First-principles data

## orthorhombic Rb2SICl3Br2 (space group Fmm2)
DFT-PBEsol results
calculated VBM–CBM gap: 1.16 eV

## CdGaAlSe3Te (space group P1), on the lattice of CdInAlSe3Te
DFT-r2SCAN results
remark: without LO-TO splitting
maximum zone-center phonon frequency (no LO-TO splitting): 343 1/cm

## cubic MoTa3 (space group Fm-3m)
DFT-PBEsol results
λ: 0.621
electronic mean free path at T = 300 K: 5.709 nm

## triclinic GaHgF4 (space group P-1)
rVV10 results
calculated minimum vertical band gap: 2.359 eV